{"formula": "YSc4Zn5 intermetallic", "sg": "P4/mmm, No. 123", "case": "(100) surface plane, terminated by 5 Zn over YSc4", "xc": "r2SCAN", "work function φ [eV]": 4.2}
{"formula": "zinc blende Ge0.5Si0.5", "case": "Ga_Ge, growth conditions giving the lowest defect formation energy", "xc": "r²SCAN with HSE06 band edges", "defect formation energy E^f for a mid-gap Fermi level [eV]": 0.22}